## ScCoSi3 (space group Cmmm)
DFT-r2SCAN results
density: 4.15 g/cm³
energy above competing phases: 19 meV/atom
cohesive energy: 5.12 eV/atom
states at Fermi level: 0.42 per eV per atom

## AgCu3In4Te8 (space group P1), Br interstitial
the study of a defect (r2SCAN+rVV10, against HSE06's band edges) results
defect's formation energy in mid-gap, under the growth that favours it: 2.40 eV
interstitial's formation energy in mid-gap, from its element: 1.32 eV

## CaCd3O4 (space group Cmmm)
DFT-HSE06 results
magnetic moment: 0.00 μB/atom

## HfTa2C2 (space group Immm), (010) surface
DFT-r2SCAN results
surface energy: 2.31 J/m2

## HfSeS (space group P3m1)
DFT-HSE06 results
computed band gap: 1.47 eV

## Na15Ba12AgAs16 (space group Cm)
r2SCAN+rVV10 results
magnetic moment: 0.00 μB/atom

## kesterite silver zinc tin sulfide
DFT-HSE06 results
magnetic moment: 0.00 μB/atom

## CrFe2Li3O6 (space group C2/m)
DFT-r2SCAN results
computed band gap: 0.80 eV

## Al2GaPd5 (space group I4/mmm)
DFT-r2SCAN results
magnetic moment: 0.00 μB/atom

## B2MnO4 (space group Pbcn)
r2SCAN+U results
formation energy: -2.48 eV/atom

## AsBe2P3Si2 (space group C2), Rh on the Si site
the study of a defect (r2SCAN, against HSE06's band edges) results
defect's formation energy in mid-gap, under the growth that favours it: 2.16 eV
defect's formation energy in mid-gap on its cheapest site, under the growth that favours it: 2.16 eV

## In4S5Se (space group P3m1)
DFT-HSE06 results
computed band gap: 1.25 eV